[DFT (PBEsol)] Mg₄AgIn₅, (110) thin film, about 9 Å thick: WF = 4.0 eV
[DFT (PBEsol)] La2Ni3 (space group Cmce), (110) surface, 6.6 Å film: WF = 3.1 eV
[DFT (PBEsol)] (11-20) AuBi₂Te surface (space group R-3m), 4.2 Å film: WF = 3.9 eV
[DFT (PBEsol)] CaScSe2 (space group P4/mmm), (110) surface, 5.6 Å film: WF = 2.9 eV